Computed values

We ran r²SCAN on orthorhombic Sc2Ag (space group Pnma) and found that its shortest Sc–Ag bond length is 2.73 angstrom.
When hexagonal KCr3Se3 (space group P63/m) is calculated with r²SCAN shifted to the HSE06 gap, the theoretical offset of the absorption onset above the band gap is 0.00 eV, the threshold energy for direct absorption of 10 per micrometer is 1.80 eV, the direct-transition absorption coefficient α(589 nm) is 15 per μm and the maximum theoretical PV efficiency for a 0.5-micrometer-thick absorber (direct absorption only) is 29.6 %.
When orthorhombic CrAu14In (space group Amm2) is calculated with r²SCAN, the chromium electric field gradient (Vzz) is -1.47 ×10²¹ V/m², the chromium electric field gradient (EFG) asymmetry parameter is 0.90, the modulus of the chromium nuclear quadrupole coupling e²Qq/h is 5.32 MHz, the highest nuclear quadrupole resonance frequency of chromium is 3.00 MHz, the indium electric field gradient (Vzz) is -4.36 ×10²¹ V/m² and the indium electric field gradient (EFG) asymmetry parameter is 0.33.
We ran r²SCAN on antiperovskite Er3AlC and found that its 5d-projected electron count per Er site in the occupied bands is 1.9, its occupied Er 5d band center relative to the Fermi level is -1.85 eV, its 3p-projected electron count per Al site in the occupied bands is 2.6, its occupied Al 3p band center relative to the Fermi level is -1.11 eV, its 2p-projected electron count per C site in the occupied bands is 3.4 and its occupied C 2p band center relative to the Fermi level is -1.97 eV.